- bare hexagonal La2O3(0001), I atom (in H2ISi; bonded to Si, and to La of the surface) of reacted SiH2I2 (split into H2ISi (on La and O) and I (on La)), coverage 0.83 per nm²: HSE06 ΔSCF on r2SCAN+rVV10 geometries (remark: its lab check passed, but had no case like this; other products may be lower; a little less sure, as it converged slowly) core-level I 3d5/2 binding energy (from the vacuum level of the adsorbate-free surface, calibrated to one measured line) 625.18 eV
- (0001) face of wurtzite-structure ZnO after hydroxylation, carrying 5.6 OH bridges per nm², I atom (bonded to Si; accepting an H bond from O) of intact adsorbed SiH2I2, adsorption density 0.92 nm⁻²: PBEsol ΔSCF on r2SCAN+rVV10 geometries (remark: its lab check passed, but had no case like this; the slab has an unscreened polarization field; the slab's own field lowers the top's lines by roughly 0.2 eV against the substrate's; at best metastable, as a reacted form is lower; a bond of the surface opens) core-level I 3d5/2 binding energy (from the vacuum level of the adsorbate-free surface, calibrated to one measured line) 621.92 eV